Rh3NiGa2 (110) surface (#123), d_slab = 6.3 Å by GGA-PBEsol => magnetic moment 0.3 Bohr magnetons per atom
Mg3La4Ge (P4/mmm), (110) surface, 8.3 Å film by HSE12s => calculated VBM–CBM gap 0.0 eV
Hf5S6Se2Te2 (#8) by HSE06+D3(BJ) => calculated largest spacing between adjacent energy levels near the Fermi level 0.630 eV, calculated HOMO-LUMO gap 0.630 eV
Cs2CeI6 (111) surface (#225), d_slab = 13.6 Å by GGA-PBEsol => surface energy per unit area 0.0 J/m^2
Ta2V3Co (#166) by rev-vdW-DF2 => N(E) within ~0.4 eV of E_F 1.110 states/eV per atom
ScZr2Zn5 (100) surface (#139), d_slab = 11.1 Å by HISS => calculated VBM–CBM gap 0.0 eV
Zr3Sn (Pm-3m), In substituting for Sn, 1 in 8 by r²SCAN => unit-cell parameter a 4.468 Å, average distance from the dopant site to its 12 nearest neighbors 3.163 Å, relative change in volume per atom -0.021 %
Ba6Se3S2 (C2) by r²SCAN => average distance from S to its 6 nearest neighbors 3.234 Å, average distance from Se to its 6 nearest neighbors 3.301 Å
Hf3TiS4Se4 (#6) by HSE06+D3 => calculated E_g^dir 1.121 eV
YScN2 (#5), neutral V_Sc (site 3 of 3), pure-element reservoirs, 36-atom supercell by PET-OMat-S+D3(BJ) (machine-learned potential) => formation enthalpy 9.0 eV
Ru2FeAl (#123), neutral Fe_Al, pure-element reservoirs, 32-atom supercell by r²SCAN => formation enthalpy 1.7 eV
Mg6LaCu2 (P4/mmm), Mn substituting for Cu, 25% Mn by HSE (remark: doubtful: the k-mesh, or the interpolation on it, may be too coarse) => N(E) within ~0.4 eV of E_F 0.420 states/eV per atom, electron spin polarization in an energy window around E_F 0.08 %
NiPt3TiSi3 (#35) by PET-OMat-S (machine-learned potential) (remark: doubtful: the cell and its end members may not have kept one structure) => ΔH_mix relative to Ni4TiSi3 (Cmm2) and Pt4TiSi3 (Cmm2) -1.449 meV atom⁻¹
La4RuAu (001) surface (#15), d_slab = 12.2 Å by vdW-DF2 => N(E) within ~0.2 eV of E_F 1.165 states/eV per atom
Sb2SSeTe (#6) by PET-OMat-S+D3(BJ) (machine-learned potential) => E_f -0.3 eV atom⁻¹
MgO (Fm-3m), Hf substituting for Mg, 1 in 27 by r2SCAN+D3(BJ)-ATM => M_tot per cell 1.926 μB, highest spin moment of any atom 0.796 μB